| Formula | Space group | Case | Functional | Remark | Result |
|---|---|---|---|---|---|
| Ti2TaMoNi2 | P4mm | - | EAM (force field) | doubtful: it relaxed to a cell whose proportions differ from the given one's by over 8% | shear modulus (Hill average) 50.62 GPa; Young's modulus (Hill average) 135.8 GPa; elastic constant C11 180.3 GPa; elastic constant C12 119.7 GPa; elastic constant C13 129.4 GPa; elastic constant C33 164.7 GPa |
| MnNi5Ga6 | Immm | -1% biaxial strain in the (001) plane | DFT-PBEsol | not the ground state | longest distance from Ga to its first shell of neighbours 3.007 Å; strain normal to the (001) plane 0.945 % |